triclinic AlTiO3 (P1, No. 1) was studied in r2SCAN+U, where its elastic shear modulus equals 111 GPa, its Young modulus equals 286 GPa, its Poisson's ratio ν equals 0.29, its density ρ equals 4.23 g/cc, its bulk modulus under hydrostatic loading equals 226 GPa and its AU equals 0.36. Within r2SCAN+U, monoclinic Bi6CoO8(SO4)2 (C2, No. 5) is found to have an elastic shear modulus of 27.2 GPa, a Young modulus of 69.5 GPa, a Poisson's ratio ν of 0.28, a density ρ of 7.48 g/cc, a bulk modulus under hydrostatic loading of 50.3 GPa and an AU of 0.50. Experimentally, Gd2B5 (P21/c) has a density of 6.74 g/cm³ (monoclinic, theoretical density). Within DFT-r2SCAN, monoclinic Gd2B5 (P21/c, No. 14) is found to have an elastic shear modulus of 96.6 GPa, a Young modulus of 231 GPa, a Poisson's ratio ν of 0.20, a density ρ of 6.84 g/cc, a bulk modulus under hydrostatic loading of 126 GPa and an AU of 1.2. Within DFT-r2SCAN, rhombohedral SrPdF6 (R-3, No. 148) is found to have an elastic shear modulus of 8.6 GPa, a Young modulus of 22.6 GPa, a Poisson's ratio ν of 0.31, a density ρ of 4.21 g/cc, a bulk modulus under hydrostatic loading of 19.0 GPa and an AU of 24.